DFT results

| Formula | Symmetry | System | Functional | Remark | Result |
|---|---|---|---|---|---|
| am-In2O3 | - | O atom (of a hydroxyl; neighbours In at 2.10 Å (which has 4 O), In at 2.13 Å (5 O); H at 0.983 Å; 0.98 Å from the defect) at interstitial H (charge +1; as a hydroxyl; nearest metals In at 2.7 Å, In at 2.8 Å, In at 3.1 Å, In at 3.2 Å and In at 3.2 Å), 1 eV broadening, energies calibrated against the measured ZnO peak | r2SCAN with half a core hole | not checked against measurements; a learned potential made the glass; includes a lasting rearrangement of the glass | O K-edge σ_abs at peak 1 of 2 0.68 Mb; X-ray absorption cross-section σ at the 2nd of 2 O K-edge peaks 1.40 Mb |
| OH-terminated amorphous TiO2 (4.1 OH nm⁻²) | - | reaction [C4H12NSi]* + Ru(tmm)(CO)3 → [C4H12NSi]Ru(tmm)(CO)2* + CO (Ru(tmm)(CO)3 = tricarbonyl(trimethylenemethane)ruthenium) at a full inhibitor layer of bis(dimethylamino)dimethylsilane (bound by SiMe2(NMe2)2 + H* → SiC4H12N* + C2H7N; 2.0 per nm²), 1.46 nm² surface unit cell | optB88-vdW//r2SCAN+rVV10 | not checked against measurements; one patch of a glass that a learned potential made | reaction energy with the products still adsorbed, referenced to the separated reactants 0.29 eV; energy of the separated products relative to the separated reactants 0.54 eV |
| TaC (tantalum(IV) carbide) | Fm-3m | vacancy-mediated Ru diffusion, replacing tantalum, paired with a vacancy on the Ta sublattice, rich limits from elemental solids or vacancy formation energy falling to zero, secondary compounds ignored | optB86b-vdW on r2SCAN geometries | the same calculation in r2SCAN missed its lab check; diffusion in real samples may be far faster | diffusion activation energy at the equilibrium vacancy concentration under Ta-rich conditions 7.65 eV; diffusion activation energy at the equilibrium vacancy concentration under C-rich conditions 7.05 eV |
| fragmentation of a free OsCl molecule into the Os⁻ anion and atomic chlorine upon electron capture | - | - | r2SCAN-D4//ωB97X-D3(BJ) | not checked against measurements; includes a large, rough spin-orbit shift | thermochemical threshold at 0 K 2.79 eV |
| H diffusion into the Si-terminated PtSi(011) surface | - | axes b < a < c, 1.3 H atoms/nm², from its most stable site on the surface to that up to 2.37 Å deep, no tunneling | BEEF-vdW + harmonic transition-state theory on rescaled rev-vdW-DF2 geometries and vibrations | not checked against measurements; run without spin, though it may be magnetic | log₁₀(k/s⁻¹) at 200 °C -8.8; log₁₀(k/s⁻¹) at 300 °C -4.9; log₁₀(k/s⁻¹) at 400 °C -2.2 |
| hydroxylated α-cristobalite SiO2(101) (single silanols, 4.9 OH/nm²) | - | surface O atom (bonded to H and Si, and to Hf of the adsorbate; level with the adsorbate-free surface's top heavy atom) beside the adsorbed product of the step O-Hf(NEtMe)3* + iPrOH → O-Hf(NEtMe)2(OiPr)* + HNEtMe (earlier: Hf(NEtMe)4 binds at O-H and loses NEtMe as HNEtMe), coverage 0.61 × 10¹⁴ cm⁻² | r2SCAN on r2SCAN+rVV10 geometries | the product may have lower forms | ground-state q_Bader(O) -1.49 e; final-state Bader charge of O, including the core-hole charge -0.91 e |
| Ta adatom on free-standing 1L 1H-WSe2 with one top-face Se atom exchanged for O | - | at the minimum-energy position | r2SCAN+rVV10 | a lower state that displaces an atom of the sheet isn't counted | height relative to the layer mid-plane (negative below) 1.55 Å; atoms-in-molecules (AIM) charge on Ta 1.34 e; local magnetic moment on the Ta atom from Hirshfeld partitioning 0.17 μB; net magnetic moment (spin) 1 μB; minimum Ta–O separation 1.97 Å; minimum Ta–W separation 2.41 Å |
| amorphous InGaZnO4 quenched at 270 K/ps | - | O atom (bonded to 1 In and 3 Zn; 3.61 Å from the defect) at an O vacancy holding two H (charge +2; as one H on metal and a hydroxyl; the missing O was bonded to 2 In and 2 Zn; nearest metals Zn at 1.7 Å, Zn at 1.9 Å, In at 2.9 Å, In at 3.4 Å and Ga at 3.5 Å) | HSE06 on r2SCAN geometries | such values missed their lab check; a learned potential made the glass; includes a lasting rearrangement of the glass | ¹⁷O quadrupolar coupling constant C_Q 1.55 MHz |
| V-terminated C40 VSi2(10-10) with a flat, clean surface | - | cut with its top layer 0.64 Å above the next (Si) layer, primitive surface cell | PBEsol + Boltzmann transport | the same calculation in r2SCAN missed its lab check on pure metals | non-specularity 1 − p of electron scattering (0 if specular) 0.394; surface-scattering contribution to the resistivity–thickness product per surface, thick-film limit, averaged over current directions 10.67 μΩ cm nm; thickness-normalised excess resistivity Δρ·d for one surface of a thick film, current in the [1-210] direction 13.28 μΩ cm nm; thickness-normalised excess resistivity Δρ·d for one surface of a thick film, current in the [0001] direction 8.05 μΩ cm nm; diffuse fraction (1 − p) for the unrelaxed atomic positions, 0 for mirror-like reflection 0.366; dρ/d(1/t) per surface in the thick-film limit for specularity parameter p = 0 27.08 μΩ cm nm |
| Si (elemental silicon) | - | Zn_Si-C_Si pair, charge 0, spin 1, about C3v symmetry, nucleus: Zn with 1 C at 2.08 Å and 3 Si at 2.55 to 2.56 Å, part of the defect, 2.55 Å from the atom with the most spin | PBEsol on HSE06 geometries | - | quadrupole coupling constant of ⁶⁷Zn -28.4 MHz; Voronoi spin population of the atom 0.171 electrons |
| aqueous-phase ligand substitution ([Ag(NH3)(H2O)3]⁺ + NH3 → [Ag(NH3)2]⁺ + 3 H2O) | - | - | DLPNO-CCSD(T)/CBS//B3LYP-D4 plus ωB97M-V/SMD solvation with no outer waters | the same calculation in ωB97M-V/SMD missed its lab check; the method's mean absolute error on like measurements is 9.5 log units | lg K for complex formation at 25 °C 11.5 |
| one H2O molecule on free-standing graphene with a six-atom hole (one ring) whose 6 rim atoms are replaced by N | - | at the transition state for passing through | r2SCAN+rVV10 | - | 7th largest harmonic eigenfrequency of the guest with the host lattice fixed 223 cm⁻¹; 8th largest harmonic eigenfrequency of the guest with the host lattice fixed 210 cm⁻¹; frozen-sheet imaginary wave number ν̃‡ along the reaction coordinate 110 cm⁻¹ |
| InIrLi2 | F-43m | (001)-oriented single crystal, current in the (001) plane at 90° to [110], completely diffuse boundary scattering at the surfaces | r2SCAN + a Boltzmann size-effect model | not checked against measurements; its bulk resistivity comes from a calculation that missed its lab check | line resistivity at 295 K (5 nm CD, aspect ratio 1) 28.3 μΩ-cm; line resistivity at 295 K (10 nm CD, aspect ratio 1) 18.2 μΩ-cm; line resistivity at 295 K (20 nm CD, aspect ratio 1) 12.8 μΩ-cm |
| bare W(110) | - | reaction C6H6 → C6H5* + H* (by C-H scission), 1.13 nm² cell | RPBE//r2SCAN+rVV10 | not checked against measurements | reaction energy with the products still adsorbed, referenced to the separated reactants -1.00 eV |
| InAl7N8 | Cm | interstitial C, an ordered alloy | DD-RSH-CAM | a lower state may be missing; this method missed its lab check on levels | no-phonon line energy for electron trapping by the defect in charge state +2 2.67 eV; E_rel (e⁻ capture at q = +2) 1.60 eV; mean phonon energy of the q → q − 1 electron-capture transition with q = +2 120 meV; classical barrier for nonradiative electron capture in the +2 charge state 0.18 eV; emission peak energy for radiative electron capture in charge state +2 1.06 eV; photoluminescence linewidth at 300 K for recombination of a conduction-band electron with the defect in charge state +2 1.04 eV |
| adsorbate-free Cu(111) | - | C atom (bonded to 3 H and C; 2.9 Å above the adsorbate-free surface's top heavy atom) of intact adsorbed AlEt3, coverage 1.14 × 10¹⁴ cm⁻² | r2SCAN on r2SCAN+rVV10 geometries | - | ground-state q_Bader(C) -0.01 e; final-state Bader charge of C, including the core-hole charge -1.11 e; Bader electrons gained by the adsorbate upon core-hole creation (overestimates the charge transfer) 0.49 |
| amorphous gallium zinc oxide with an atomic Ga:Zn ratio of 5:1 | - | O atom (bonded to 4 Ga; 3.04 Å from the defect) at interstitial H (charge -1; as H on metal; nearest metals Ga at 1.5 Å, Ga at 2.0 Å, Ga at 3.2 Å, Zn at 3.3 Å and Ga at 3.6 Å) | r²SCAN | such values missed their lab check; a learned potential made the glass; usually not the lowest form at this charge; includes a lasting rearrangement of the glass | ¹⁷O quadrupolar coupling constant C_Q 2.98 MHz; electric-field-gradient (EFG) asymmetry η 0.47 |
| Pca2₁ HfO2 with 3.12% Ba on cation sites, compensated by vacancies on 1.56% of O sites | - | ε = +2% (biaxial), (001) film, Hf31BaO63 SQS supercell, uniform P reversal, oxygen moving across the cation planes via a Pbcm structure | r²SCAN | not checked against measurements | polarization switching barrier 182.7 meV per formula unit; ΔE between final and initial polarization states, E_final − E_initial, with dopants kept on their original sites 0.0 meV per formula unit; c-axis spontaneous polarization, half the polarization change on switching 71.0 μC cm⁻² |
| an O vacancy in amorphous In-Ga-Zn oxide (In:Ga:Zn = 1:3:6) | - | 154-atom sample no. 8 | r2SCAN + transition-state theory | a learned potential made the glass; not checked against measurements | log₁₀(D / cm² s⁻¹) in charge state +2 at 100 °C -16.4; log₁₀(D / cm² s⁻¹) in charge state +2 at 200 °C -13.4; log₁₀(D / cm² s⁻¹) in charge state +2 at 300 °C -11.4; log₁₀(D / cm² s⁻¹) in charge state +2 at 400 °C -9.9 |
| hydroxyl-terminated α-Al2O3(0001) (15.3 μ-OH/nm²) | - | band of the rock of CH3 bonded to Si (mixed with the antisymmetric Si-C stretch of CH3 bonded to Si; the 3rd highest in wavenumber of 3 such; 2 modes per cell) at the reacting site after the step O-H* + SiMe3(NMe2) → O-SiMe3* + HNMe2, 1.4 nm² supercell | GGA-PBEsol | not checked against measurements; the product may have lower forms; rough, from few k-points | IR intensity per cell summed over both in-plane directions 49 km/mol |
| N on O's site in amorphous In-Ga-Zn oxide (In:Ga:Zn = 2:1:3) | - | at an O site originally bonded to Ga at 1.87 Å, Zn at 1.97 Å, Zn at 2.02 Å, Zn at 2.20 Å, Fermi level at the conduction band minimum, against ½N2 and ½O2 | HSE | a learned potential made the glass; not checked against measurements, and a related check on crystals missed; one site in one model | defect formation energy, q = +1 5.57 eV; defect formation energy, q = -1 4.05 eV |
| CO adsorbed on Rh(111) precovered with 9.9 O per nm² | - | 1.01 nm² cell | optB88-vdW//rev-vdW-DF2 | the same calculation in rev-vdW-DF2 missed its lab check on clean surfaces; the layer rearranges into a higher form than its reference, and a lower one may exist; the search may have missed a lower arrangement of the layer | binding energy to the surface (negative if bound) -1.17 eV; ΔΔE_ads vs. clean surface (positive = weaker binding) 0.83 eV |
| pair of neutral Mg and Ge atoms in vacuum | - | lowest-energy electronic solution found, classical scattering integral over the repulsive part of the pair potential, energy as E_CM | scalar-relativistic PBE0 | not checked against measurements | diffusion cross-section Q⁽¹⁾ at E = 100 eV 3.02 Å²; diffusion cross-section Q⁽¹⁾ at E = 300 eV 1.76 Å²; diffusion cross-section Q⁽¹⁾ at E = 1000 eV 0.862 Å²; diffusion cross-section Q⁽¹⁾ at E = 3000 eV 0.394 Å² |
| oxygen vacancy (V_O) in amorphous gallium zinc oxide with Ga:Zn = 1:5 | - | - | HISS | a learned potential made the glass; not checked against measurements | SD over samples of the (+2/0) charge-transition level between the most stable sites of each charge 0.21 eV |
| gas-phase dissociative electron attachment e⁻ + iPr-fmd → (CH3)2CHNCHN + iPr⁻ | - | parent molecule: the neutral radical of the N,N'-diisopropylformamidinato ligand | B2GP-PLYP-D3(BJ)//ωB97X-D3(BJ) | not checked against measurements | thermochemical threshold at 0 K 3.54 eV |
| gas-phase reaction CoCl2(SMe2) → CoCl2 + Me2S | - | - | PBE0-D3(BJ) | - | Co-S bond length to the leaving ligand in the reactant 2.370 Å; total Wiberg-Mayer bond order to the leaving ligand 0.36; inverse compliance constant of the breaking bond 81 N/m; Bader charge of the leaving ligand in the reactant 0.18 e; unrelaxed electronic dissociation energy 124 kJ/mol |
| gaseous Ru(OH)3 | - | name: trihydroxoruthenium | ωB97M-V//ωB97X-D3(BJ) | - | spin multiplicity of the ground state 2 |
| 3-layer stack of InSe in AbbA BaaB AbbA stacking | - | anion positions in capital letters, lowest atomic plane first | r2SCAN+rVV10 | not checked against measurements | interlayer E_bind (per interface) 14.80 meV/Å²; potential step (top vacuum minus bottom vacuum) 0.0 mV; 2D polarization P_z (+z upward, normal to the layers) 0.000 pC/m |
| gas-phase reaction NbCl5(PH3) → NbCl5 + PH3 | - | - | a collision-limit estimate on ωB97M-V//PBE0-D3(BJ) | not checked against measurements; at the collision or kT/h limit | log10(k∞,max/s⁻¹) at 400 °C 13.1 |
| attack of HCl(aq) that breaks the Si–N bond of Si(NHSiH3)2(OH)-NHSiH3 (a cluster representing silicon nitride) | - | 3 more waters included explicitly, 1 mol dm⁻³ etchant with its components already associated, proceeds associatively | B3LYP-D4/C-PCM | this method missed its lab check; ωB97M-V's Si-N barriers are far below those from measured etch rates | ΔG(lower → upper point) at T = 25 °C using the barrier-determining pair from ωB97M-V 61.3 kJ/mol |
| Ge-N bond-breaking reaction in wet etching of an oxidized germanium nitride surface (modeled as the cluster Ge(OH)3-NH2) by aqueous HF | - | 3 additional explicit H₂O, etchant at 1 mol L⁻¹, associative reaction path | ωB97M-V/SMD//B3LYP-D4 | this method missed its lab check | ΔG_RC relative to isolated reactants (T = 25 °C) 2.8 kJ/mol; G(TS1) − G(separated reactants) for Ge–F formation at 25 °C 13.5 kJ/mol; Gibbs free energy of the intermediate (adduct) relative to the separated reactants at 25 °C -42.0 kJ/mol; Gibbs free energy change from the separated reactants to the product complex at 25 °C -45.3 kJ/mol |
| amorphous HfO2 with 6.7 OH per nm² | - | reaction O-H* + Hf(MeCp)2Me(OMe) → O-Hf(MeCp)2Me* + MeOH (Hf(MeCp)2Me(OMe) = methoxo(methyl)bis(methylcyclopentadienyl)hafnium) at a full inhibitor layer of (dimethylamino)trimethylsilane (bound by SiMe3(NMe2) + H* → SiC3H9* + C2H7N; 2.5 per nm²), 1.19 nm² cell, gas at 10 Pa | transition-state theory on ωB97M-V//r2SCAN+rVV10 | not checked against measurements; a surface atom is drawn up, over an unknown barrier; an unconfirmed saddle; one patch of a glass that a learned potential made; with estimated vibrations | Arrhenius E_a of the reaction from the adsorbed state at 250 °C 2.41 eV; lg(k/s⁻¹) for the reaction starting from the adsorbed state, 250 °C -12.4; log10(k_rev/s⁻¹) at 250 °C 9.2; log10 γ (γ = reaction probability per collision) at 250 °C -22.5 |